[r²SCAN + Boltzmann transport with a constant relaxation time] rock-salt indium monotelluride, r2SCAN structure (remark: this method missed its lab check on Hall coefficients for a constant mean free path; without dispersion, so weakly bound layers or chains may lie too far apart): ordinary low-field Hall coefficient RH at 295 K (negative for electrons) = -3.77 ×10⁻¹⁰ m³/C
[PBEsol] 2H-tungsten diselenide (space group #194), complex of a W monovacancy and a H interstitial, 2H polytype, at the measured lattice, charge -1, C2v symmetry, local vibrational mode: the highest of 3, an asymmetric W-H-W stretch (remark: the ground state's spin is unsure; may depend on the cell's size and k-points; rough, as the stretch pulls hard on its neighbours): harmonic vibrational wavenumber = 1258 cm-1
[ωB97X-D3(BJ)] gaseous GaMe(NH3), name: ammine(methyl)gallium: distance between the gallium and carbon atoms = 2.056 Å, distance between the gallium and nitrogen atoms = 2.510 Å, C–Ga–N angle = 84 °
[r²SCAN+rVV10] Si(100)-(2×1), with one OH and one H on each dimer, and every OH on the same side of the row, O atom (in C5H8O2; bonded to C, and to Si of the surface; accepting an H bond from O) of reacted acetylacetone (enol) (inserted into a surface Si-Si bond), coverage 0.85 per nm² (remark: other products may be lower): bonded O–C distance = 1.44 Å, O(adsorbate)-Si(surface) bond distance = 1.65 Å, H-to-acceptor distance in the hydrogen bond received from oxygen = 1.76 Å, height above the topmost non-hydrogen atom of the adsorbate-free surface = -0.2 Å
[HSE06 on r²SCAN geometries] BN (boron nitride) (space group #216), slip by 1/6[11-2] on (111), in the glide set, beside an intrinsic fault, as in twinning (remark: not checked against measurements): unstable stacking energy measured from the perfect lattice, with relaxation only perpendicular to the slip plane = 3789 mJ/m², GSFE at full slip relative to the perfect crystal, out-of-plane relaxation only = 191 mJ/m²
[ωB97M-V//ωB97X-D3(BJ)] gas-phase dissociative ionization e⁻ + InF3(PMe3) → InF2(PMe3) + F⁺ + 2 e⁻ (remark: not checked against measurements): 0 K thermochemical threshold energy = 22.27 eV
[HSE06-D3(BJ)//r²SCAN+rVV10] a-SiO2 in the dried state (surface concentration of free OH: 1.4/nm²) with Si sites that are strained and exposed, reaction Ge2H6 → GeH3* + GeH3* (opening one of the surface's Si-O bonds), 1.45 nm² cell (remark: r2SCAN+rVV10 missed its lab check on barriers; one patch of a glass that a learned potential made; the slab has a lower form): energy barrier with respect to the adsorbed state = 1.38 eV, ETS − E(separated reactants) = 0.69 eV
[PBEsol ΔSCF on r²SCAN+rVV10 geometries] bare NiAl(110), S atom (bonded to 2 H, and to Ni of the surface) of intact adsorbed H2S, coverage 1.08 per nm² (remark: not checked against measurements): S 2p3/2 CLS relative to S coordinated to 2 H in an isolated H2S molecule, with the pre-adsorption surface work function added = -1.45 eV
[BEEF-vdW on rev-vdW-DF2 geometries] clean Pt(111), ordered monolayer of the thiol C4H10S (R-SH → RS* + ½ H2, R = butyl), 3.75 molecules per nm², 1 per cell (remark: not checked against measurements): average reaction energy per adsorbate (uncoated surface and gas as reference, negative = favourable) = -1.31 eV, substrate work function before coating = 5.91 eV
[LAK on r²SCAN geometries] amorphous InGaO_x (In/Ga = 1/2), O atom (bonded to 1 In and 3 Ga; 3.27 Å from the defect) at an O vacancy (charge +2; the missing O was bonded to 1 In and 2 Ga; nearest metals Ga at 1.7 Å, Ga at 1.9 Å, In at 2.2 Å, In at 3.2 Å and Ga at 3.5 Å) (remark: such values missed their lab check; a learned potential made the glass): C_Q (e²qQ/h) of ¹⁷O = -2.16 MHz
[r2SCAN] an extra Li atom in hydrogenated amorphous silicon carbonitride (SiCN:H) with 39% H, Fermi level at mid-gap (remark: not checked against measurements; the glass is a bond-switching model): most stable charge state = 1 e
[optB88-vdW//rev-vdW-DF2] reaction Si2H6* → 2 SiH3* on Si-terminated tetragonal MoSi2(112) precovered with 12.1 O per nm², 1.24 nm² cell (remark: the same calculation in rev-vdW-DF2 missed its lab check on clean surfaces' barriers; the layer has a lower arrangement that the search missed; the surface itself rearranges; the layer rearranges into a lower form than its reference; may include a further rebuilding of the surface; only an estimate, as no saddle converged; it binds differently on the clean surface): change in transition-state energy from the clean surface, with both energies relative to the gas = 1.27 eV
[LC-ωPBE-D3(BJ)/SMD//B3LYP-D4] the aqueous cleavage of the Si-N bond of Si(OH)2-NH in the ring Si(OH)2NH(SiH2NH)3 (a cluster model of silicon nitride) by OH⁻, 3 further explicit waters, etchant at 1 mol/L, associative path (remark: this method missed its lab check; in ωB97M-V/SMD it lies below a neighboring minimum, so is no barrier from that side): Gibbs free energy change from the isolated reactants to the second transition state (hydrogen transfer) at 25 °C = 55.5 kJ mol⁻¹, ΔG(separated reactants → TS3, 25 °C) for Si–N cleavage coupled with 2 H transfers = 59.4 kJ mol⁻¹
[harmonic transition-state theory on RPBE//rev-vdW-DF2] AlH3I* dissociation to AlH3* + I* on the (110) face of the γ phase of TiAl, Al-terminated (remark: a bond is so stretched that an adsorbate may be little more than its pieces): log10(kf/s⁻¹) at 200 °C = 6.5, log10(kf/s⁻¹) at 300 °C = 7.7, log10(kf/s⁻¹) at 400 °C = 8.4
[harmonic transition-state theory on optB88-vdW//rev-vdW-DF2] the reaction cyclo[CH(O)CH2CHCHCHCH]* + O* → cyclo[CCHCH2CH(O)CHCH]* + OH* on Ru(10-15) (remark: the same calculation in rev-vdW-DF2 missed its lab check on barriers): log10 of the forward rate constant in s⁻¹ at 200 °C, per site at unit coverages = -1.0, log10 of the forward rate constant in s⁻¹ at 300 °C, per site at unit coverages = 1.4, log10 of the forward rate constant in s⁻¹ at 400 °C, per site at unit coverages = 3.2, log₁₀(k_−1/s⁻¹), reverse step, per site with θ = 1 for each reacting adsorbate, T = 300 °C = 5.9
[ωB97M-V/SMD//B3LYP-D4 with 12 explicit outer waters and a learned potential's vibrations] aqueous conversion of [HfF3(OH)(H2O)2] (octahedral, singlet) to [HfF3(OH)(H2O)4] (dodecahedral, singlet), balanced by liquid water (remark: not checked against measurements; unsure by about 10 kJ/mol): standard Gibbs free energy change at 25 °C = 17.0 kJ mol⁻¹
[harmonic transition-state theory on rev-vdW-DF2] *CH2CHCH2 + *O → *CH2CHCH + *OH on Ir(211) (remark: this method missed its lab check on barriers): log10 of the forward rate constant in s⁻¹ at 200 °C, per site at unit coverages = -4.2, log10 of the forward rate constant in s⁻¹ at 300 °C, per site at unit coverages = -1.2, log10 of the forward rate constant in s⁻¹ at 400 °C, per site at unit coverages = 0.9, log₁₀(k_−1/s⁻¹), reverse step, per site with θ = 1 for each reacting adsorbate, T = 300 °C = 0.9
[HSE06 on r²SCAN geometries] amorphous InGaZnO4, In atom (neighbours O at 2.09, 2.11, 2.11, 2.20 and 2.39 Å; nearest metal Zn at 3.28 Å; 2.47 Å from the defect) at an O vacancy holding one H (charge 0; as H on metal; the missing O was bonded to 3 In and 1 Ga; nearest metals Ga at 1.7 Å, In at 2.0 Å, In at 2.3 Å, In at 2.5 Å and Ga at 3.4 Å) (remark: not checked against measurements; a learned potential made the glass; this method's Ga and In couplings were 30 to 70% too small in two measured radicals; the isotropic part lacks core polarization; this form is never the stable one in HSE06): ¹¹⁵In hyperfine tensor average (Axx + Ayy + Azz)/3 = 179 MHz, A_min(¹¹⁵In) (hyperfine principal value of smallest magnitude) = 176 MHz, intermediate-magnitude principal value of the ¹¹⁵In hyperfine tensor = 176 MHz, largest-magnitude principal value of the ¹¹⁵In hyperfine tensor = 184 MHz
[DD-PBE0 on HSE06 geometries] β-silicon nitride, O interstitial, charge +1, spin 1/2, about C1 symmetry, nucleus: N with 1 O at 1.30 Å and 2 Si at 1.80 Å, with the most spin: isotropic hyperfine parameter A_iso of ¹⁴N = 27.9 MHz, axial part b of the ¹⁴N hyperfine interaction (A∥ = a_iso + 2b) = 33.0 MHz, ¹⁴N quadrupole coupling constant e²qQ/h = 4.36 MHz, Voronoi atomic spin population ρ = 0.581 electrons
[PBEsol ΔSCF on r²SCAN+rVV10 geometries] hydroxylated monoclinic HfO2(-111), with 2.3 terminal OH and 2.3 bridging OH per nm², F atom (bonded to Hf of the surface; accepting an H bond from O) of reacted HF (split into F (on Hf) and H (on O)), coverage 0.76 per nm² (remark: not checked against measurements; other products may be lower): EB(F 1s) − EB(F 1s, F bonded to H in HF gas) = -4.82 eV
[scalar-relativistic PBE0] single gas-phase pair of neutral C and Al atoms, lowest electronic state found, head-on collision, by centre-of-mass energy (remark: not checked against measurements): minimum interatomic separation R_min in a collision at 1 eV = 1.413 Å, minimum interatomic separation R_min in a collision at 3 eV = 1.338 Å, minimum interatomic separation R_min in a collision at 10 eV = 1.180 Å, minimum interatomic separation R_min in a collision at 30 eV = 0.938 Å, minimum interatomic separation R_min in a collision at 100 eV = 0.656 Å, minimum interatomic separation R_min in a collision at 300 eV = 0.4576 Å
[a mean-field microkinetic model on rev-vdW-DF2 (worse than guessing on published processes)] thermal ALD of RuAl on Al-terminated RuAl(100) from RuF5, then Al(C2H5)3, doses: 10 Pa for 2 s then 100 Pa for 10 s, with 5 s purges (remark: this model missed its lab check; saturation is unsure, as dense layers rebuild the surface; no growth of RuAl, with solid AlF3 favoured; that may be false, as this functional puts deposition too far uphill; the co-reactant alone keeps depositing its own metal; not yet steady): net Al growth per cycle at 300 °C = -0.022 atoms/nm², net Ru growth per cycle at 300 °C = 0.00 atoms/nm²
[scalar-relativistic PBE0] single gas-phase pair of neutral Sn and Pb atoms, lowest electronic state found, classical scattering by the repulsive part of the potential, by centre-of-mass energy (remark: not checked against measurements): momentum-transfer cross section at 100 eV = 5.87 Å², momentum-transfer cross section at 300 eV = 3.92 Å², momentum-transfer cross section at 1000 eV = 2.29 Å², momentum-transfer cross section at 3000 eV = 1.28 Å²
[r2SCAN] additional O atom in a-Ta50N32O18, in one cell, at the highest saddle of the easiest endless path, with nearby atoms Ta 1.94, Ta 2.01, Ta 2.10 Å away (remark: a learned potential made the glass): imaginary vibrational frequency of O in the fixed host (lowest of three modes) = 234 cm⁻¹, O local vibrational mode (LVM) frequency (middle of three, fixed host) = 464 cm-1, highest of the three O vibrational frequencies with host atoms fixed = 732 cm-1
[PBE0-D3(BJ)/SMD//B3LYP-D4] aqueous cleavage of the Si-O bond of SiF2-O in the ring SiF2O(SiH2O)2 (a cluster model of strained SiO2) by F⁻, 3 further explicit waters, etchant at 1 mol/L, associative path (remark: this method missed its lab check; in ωB97M-V/SMD it lies below a neighboring minimum, so is no barrier from that side): G_rel of the 1st TS (forming Si–F bond, 25 °C, zero at separated reactants) = 19.1 kJ mol⁻¹
[r²SCAN+rVV10] amorphous Si:H at 10 at.% H concentration (cell composition H12Si108), one Ar atom, at one cell's bottleneck, in a ring of 16 Si atoms, centred 1.36 Å from the nearest atom of the undisturbed glass, closest contact Ar to H 2.23 Å, at the transition state (remark: a learned potential made the glass): Ar Bader charge = -0.05 e, maximum host-atom displacement = 0.94 Å, glass deformation energy E_def = 1.09 eV
[scalar-relativistic ωB97M-V] an isolated pair of neutral Ti and La atoms, lowest electronic state found, relative to the separate atoms (remark: not checked against measurements): pair potential V(r) at r = 1.3 Å = 44.35 eV, pair potential V(r) at r = 1.4 Å = 28.50 eV, pair potential V(r) at r = 1.5 Å = 17.98 eV, pair potential V(r) at r = 1.6 Å = 10.74 eV, pair potential V(r) at r = 1.8 Å = 2.839 eV, pair potential V(r) at r = 2 Å = -0.099 eV
[optB88-vdW//rev-vdW-DF2] OCH(O)NCHO adsorbed on Cu(111) (remark: the same calculation in rev-vdW-DF2 missed its lab check): E_f (vs. H2O(g), CH4(g), NH3(g), H2(g)) = 4.04 eV
[CCSD(T)//ωB97X-D3(BJ)] gas-phase dissociative electron attachment e⁻ + ZnH(NMe2) → ZnH + NMe2⁻ (remark: not checked against measurements): 0 K thermochemical threshold energy = 2.70 eV
[HSE06 on r²SCAN geometries] Si3Ge (P-4m2) with Te on 4.17% of the Si sites (1.5×10²¹ cm⁻³), ordered alloy, periodic array of neutral dopants, site beside 2 Si and 2 Ge, at the undoped r2SCAN lattice, site symmetry mm2, no spin-orbit coupling (remark: not checked against measurements; another form is close in energy, and other methods may prefer it): EF relative to the CB edge (undoped host, rigid bands, equal number of added electrons) = 0.723 eV, g(EF) of the undoped host in the rigid-band model at equal electron concentration = 9.5e+21 per eV per cm³
[ωB97M-V/SMD//B3LYP-D4] cleavage of the Si-N bond in SiF3-NHSiH3 (Si3N4 cluster model) by aqueous HF in the presence of H3PO4, 3 further explicit waters, etchant at 1 mol/L, its parts already together, associative path (remark: this method missed its lab check; no saddle was found, so a constrained structure stands in for it): electronic energy ΔE of transition state 4 (Si–N bond rupture) referenced to the free reactants = -68.3 kJ mol⁻¹
[PW6B95-D3(BJ)//ωB97X-D3(BJ)] the reactant complex of the gas-phase abstraction TiF4 + CH3 → TiF3 + CH3F, doublet (remark: not checked against measurements): relative enthalpy at 298 K (vs. separated reactants) = -10.2 kJ mol⁻¹